Simulation summary

crystal, space group, case, experiment, functional, remark, result
SnTa2O6 (tin tantalum oxide), C2/c, -, -, HSE06, -, theoretical band gap 2.99 eV
Ag2AsOF5, Imm2, +1% equibiaxial strain in (001), -, SevenNet-l3i5 (machine-learned potential), -, E_strained − E_unstrained 0.724 meV per atom; average in-plane stress (σxx + σyy)/2 (tensile > 0) 0.628 GPa
InSbSiTe4, -, nanosheet, -, LDA, doubtful, IP 4.71 eV
TiHf2VO8 (titanium hafnium vanadium oxide), C222, +2% equibiaxial strain in (100), -, WC, -, density of states within about 0.4 eV of the Fermi energy 0.274 states/eV per atom; spin polarisation near the Fermi level 94.97 %; maximum atom-resolved spin moment 0.929 μB
WGe2 (tungsten germanide), P6222, -, "WGe2 (MoSi2 type, I4/mmm): density = 12.1 g/cm³ (X-ray density, Ge-rich limit of homogeneity range, X-ray powder diffraction)", r2SCAN, -, volumetric mass density 12.09 g cm⁻³; ⟨dNN⟩ 2.649 angstrom; lattice parameter a 4.809 angstrom; unit cell dimension c 6.772 angstrom; mean distance d_avg of the 10 nearest atoms from the W site 2.726 angstrom
Co-Pt-Ni-Ag compound CoPtNi2Ag4, I4mm, -, -, r2SCAN, without LO-TO splitting, top zone-centre optical mode 215 cm⁻¹
Nb4CoPtAl6, P-3m1, -1.6% biaxial strain in the (0001) plane, -, PBEsol, -, density of states within about 0.4 eV of the Fermi energy 0.573 states/eV per atom; E_strained − E_unstrained 8.203 meV per atom; average in-plane stress (σxx + σyy)/2 (tensile > 0) -5.363 GPa
Mn-Fe-Al compound MnFe3Al2, Cmmm, pressure: 8 GPa, -, PBEsol+DMFT, -, largest persistent d-electron local moment in the paramagnet 1.770 μB; max. instantaneous d moment 2.494 μB; mass enhancement m*/m 2.764